Relaxed structures from a DFT study of an N dangling bond (backed by three Ga) near the interface of HfO2 on GaN(0001)

They can include metastable forms and reference structures, such as a clean host or a free molecule. Learned potentials proposed many of the starting structures, and made any amorphous part.

A reaction's end (Ga75H6Hf36N75O73), relaxed in HSE06:
265
Lattice="11.4785 0 0 -0.4415 11.47 0 0.3635 -0.1144 23.3649" pbc="T T T"
N 6.719 0.431 0.079
N 8.952 2.598 0.095
N 5.763 3.387 0.101
N 2.563 3.978 0.124
N 4.891 6.383 0.12
N 10.251 7.871 0.111
N 0.992 10.253 0.126
N 0.572 1.59 0.201
N 10.974 4.725 0.167
N 1.834 7.025 0.158
N 6.997 8.641 0.215
N 4.164 9.348 0.222
N 8.01 5.647 0.296
N 9.329 10.927 0.34
N 3.664 0.979 0.37
Ga 4.363 4.571 0.741
Ga 0.553 8.431 0.714
Ga 8.817 9.079 0.731
Ga 8.481 0.845 0.793
Ga 10.733 2.907 0.833
Ga 7.544 3.792 0.776
Ga 1.258 5.261 0.813
Ga 9.833 6.112 0.846
Ga 5.84 10.087 0.845
Ga 2.795 10.598 0.773
Ga 5.39 1.629 0.867
Ga 2.246 2.201 0.909
Ga 3.554 7.61 0.898
Ga 6.63 6.866 0.954
Ga -0.337 11.387 0.996
N 4.44 4.579 2.734
N 0.512 8.394 2.717
N 8.881 9.136 2.732
N 8.467 0.764 2.76
N 5.378 1.542 2.804
N 2.268 2.26 2.842
N 10.677 3.004 2.8
N 7.574 3.817 2.758
N 1.355 5.318 2.774
N 9.777 6.103 2.795
N 3.577 7.623 2.824
N 5.825 9.98 2.8
N 2.729 10.669 2.766
N 6.661 6.859 2.857
N -0.375 11.416 2.893
Ga 6.71 0.277 3.431
Ga 3.611 0.98 3.411
Ga 8.899 2.538 3.413
Ga 5.796 3.336 3.395
Ga 2.694 4.061 3.413
Ga 11.083 4.802 3.421
Ga 8.017 5.589 3.433
Ga 4.886 6.338 3.437
Ga 1.796 7.106 3.405
Ga 10.224 7.898 3.391
Ga 7.129 8.669 3.415
Ga 4.057 9.421 3.407
Ga 0.982 10.141 3.431
Ga 9.307 10.914 3.416
Ga 0.504 1.748 3.47
N 6.702 0.241 5.374
N 3.603 0.991 5.363
N 0.498 1.762 5.409
N 8.899 2.529 5.378
N 5.804 3.312 5.353
N 2.705 4.066 5.372
N 11.091 4.819 5.384
N 8.011 5.595 5.385
N 4.91 6.356 5.382
N 1.813 7.113 5.369
N 10.216 7.888 5.361
N 7.131 8.651 5.372
N 4.047 9.406 5.366
N 0.955 10.159 5.385
N 9.324 10.928 5.371
Ga 8.463 0.74 6.014
Ga 5.372 1.514 5.971
Ga 2.277 2.269 5.985
Ga 10.659 3.043 6.035
Ga 7.573 3.807 5.997
Ga 4.475 4.574 5.994
Ga 1.376 5.333 6.013
Ga 9.779 6.107 6.013
Ga 6.678 6.873 6.009
Ga 3.581 7.63 6.002
Ga 0.494 8.383 6.021
Ga 8.891 9.151 6.023
Ga 5.808 9.923 6.001
Ga 2.723 10.676 5.998
Ga 11.094 11.437 5.998
N 5.383 1.497 7.911
N 2.28 2.271 7.931
N 4.487 4.573 7.937
N 2.717 10.678 7.946
N 11.537 -0.016 7.951
N 8.466 0.726 7.968
N 10.67 3.048 8.009
N 7.583 3.801 7.95
N 1.379 5.335 7.98
N 9.775 6.104 7.977
N 6.675 6.877 7.97
N 3.577 7.628 7.964
N 0.486 8.384 7.979
N 8.891 9.157 7.981
N 5.802 9.913 7.95
Ga 3.619 1.002 8.537
Ga 5.805 3.276 8.534
Ga 2.727 4.05 8.547
Ga 6.689 0.218 8.582
Ga 0.532 1.751 8.593
Ga 8.891 2.507 8.581
Ga 11.093 4.849 8.639
Ga 8.001 5.598 8.582
Ga 4.904 6.357 8.594
Ga 1.818 7.122 8.609
Ga 10.195 7.884 8.644
Ga 7.125 8.664 8.632
Ga 4.043 9.411 8.594
Ga 0.941 10.184 8.564
Ga 9.354 10.929 8.635
N 6.697 0.203 10.527
N 3.641 1.008 10.462
N 5.811 3.256 10.46
N 2.761 4.038 10.484
N 7.977 5.591 10.532
N 4.029 9.418 10.549
N 0.935 10.198 10.499
N 0.565 1.765 10.566
N 8.89 2.486 10.553
N 4.877 6.357 10.56
N 1.797 7.118 10.593
N 10.187 7.883 10.602
N 7.114 8.679 10.585
N 9.379 10.937 10.598
N 11.104 4.858 10.65
Ga 7.546 3.788 11.045
Ga 2.368 2.268 11.125
Ga 10.673 3.028 11.066
Ga 4.523 4.53 11.117
Ga 1.467 5.28 11.137
Ga 6.665 6.897 11.142
Ga 0.467 8.451 11.122
Ga 2.705 10.718 11.082
Ga 8.441 0.669 11.155
Ga 5.394 1.492 11.159
Ga 3.564 7.658 11.189
Ga 11.579 -0.019 11.251
Ga 9.701 6.124 11.292
Ga 8.878 9.162 11.335
Ga 5.771 9.941 11.262
O 10.597 2.787 12.915
O 7.509 3.685 12.914
O 4.794 4.23 12.944
H 8.852 9.256 12.89
O 2.504 11.018 12.867
O 5.364 1.275 12.961
O 2.5 2.387 13.02
O 2.064 5.27 12.951
O 6.403 6.899 12.983
O 0.632 8.627 12.995
O 0.335 0.086 13.122
O 8.311 0.606 13.075
O 9.265 6.25 13.066
O 3.391 7.871 13.074
O 5.646 9.925 13.123
Hf 8.808 2.469 13.88
Hf 1.541 7.05 13.892
Hf 0.696 1.934 13.982
Hf 6.434 5.106 14.078
Hf 3.913 0.821 14.162
Hf 5.137 8.045 14.184
Hf 3.351 4.349 14.345
Hf 1.227 10.203 14.34
O 4.703 6.046 14.61
Hf 6.88 11.083 14.6
O 11.447 5.99 14.687
O 8.993 4.101 15.027
Hf 9.436 6.195 15.001
O 6.816 9.008 14.977
O 1.872 0.81 15.149
O 1.485 3.415 15.2
O 3.077 10.466 15.183
O 10.454 1.845 15.359
O 2.421 5.919 15.428
O 5.571 0.377 15.534
O 7.73 1.707 15.471
O 3.978 2.517 15.459
O 1.452 8.289 15.475
O 7.438 6.284 15.558
O 5.995 4.091 15.753
O 11.322 10.169 15.797
O 8.533 10.741 15.87
O 4.285 8.393 16.11
O 9.69 7.946 16.218
Hf 0.705 4.957 16.33
Hf 10.71 0.182 16.677
Hf 6.005 2.222 16.658
Hf 7.837 8.864 16.66
O 9.984 5.272 16.846
Hf 9.391 3.16 16.865
Hf 4.196 10.406 16.871
Hf 2.523 2.214 17.045
Hf 2.984 7.136 17.004
Hf -0.003 8.587 17.173
O 6.232 10.139 17.152
O 4.655 5.864 17.315
O 2.44 4.34 17.357
Hf 6.675 5.46 17.412
O 0.83 1.232 17.543
O 7.544 3.464 17.521
O 0.741 6.6 17.497
O 11.368 3.642 17.644
O 3.525 0.518 17.728
O 6.921 7.489 17.888
O 2.052 8.894 17.871
O 9.798 1.461 18.024
O 4.438 2.828 18.106
O 10.624 10.203 18.178
O 6.075 0.875 18.294
O 8.2 9.554 18.674
Hf 3.836 4.737 18.804
O 8.419 5.786 18.822
Hf 10.383 5.611 18.863
O 4.416 9.829 18.857
O 3.067 6.711 19.071
O 10.458 7.642 19.113
Hf 11.527 2.265 19.206
Hf 6.373 10.535 19.173
O 2.126 2.745 19.332
O 5.875 4.852 19.26
H 8.12 1.855 19.438
H 7.678 2.456 19.484
Hf 4.357 1.18 19.603
O 10.074 3.719 19.677
Hf 7.905 7.573 19.715
Hf 2.849 8.906 19.725
Hf 9.655 10.443 19.96
O 11.406 0.547 20.298
O 6.427 8.894 20.431
O 2.33 10.672 20.397
O 8.384 0.06 20.495
O 5.747 0.087 20.72
O 5.583 2.525 20.695
O 1.35 5.113 20.801
O 1.356 7.878 20.862
O 3.897 4.703 20.959
O 9.043 8.706 20.995
O 10.068 5.906 21.071
O 3.999 7.909 21.14
Hf 6.139 4.448 21.201
O 6.885 6.468 21.192
O 2.965 1.473 21.318
O 11.679 2.83 21.305
Hf 10.846 7.818 21.311
O 11.155 9.856 21.268
Hf 2.138 3.332 21.443
O 7.938 3.54 21.39
Hf 7.128 1.352 21.475
Hf 2.636 6.43 21.456
Hf 1.439 -0.063 21.619
Hf 10.011 3.947 21.704
Hf 5.777 8.028 22.076
H 3.97 0.97 22.718
H 8.274 5.754 22.668
H 9.794 10.814 22.696
